Q: What does band alignment (HSE06, as a correction to r2SCAN+rVV10) give for the (110) surface of ZnBeSi2N4 [I-4] (remark: from the mean of two faces 0.9 eV apart)?
A: The lower of the electron and hole barriers from rutile TiO2 at the HSE06 level is -1.08 eV, the HSE06 valence band offset E_v(rutile TiO2) − E_v(material) is -1.08 eV and the ΔE_c vs rutile TiO2 (HSE06, most stable face) is 2.50 eV.

Task: estimate the band alignment (HSE06, as a correction to r2SCAN+rVV10) result for M-neodymium orthotantalate (010) (remark: 4f levels left out).
Answer: lower of the electron and hole barriers from rutile TiO2 at the HSE06 level -0.16 eV, HSE06 valence band offset E_v(rutile TiO2) − E_v(material) -0.16 eV and ΔE_c vs rutile TiO2 (HSE06, most stable face) 2.45 eV